Calculated properties

When Sr2HfZrO6 (P4/mmm) is calculated with mBJ, the calculated band gap is 4.50 eV.